At the r2SCAN meta-GGA level, Pd₆ZnZr [No. 123] shows a shear modulus of 56 GPa and a Young's modulus of 152 GPa.
According to vdW-DF-cx, zirconium triselenide [No. 11] has an energy of formation of -1.10 eV per atom.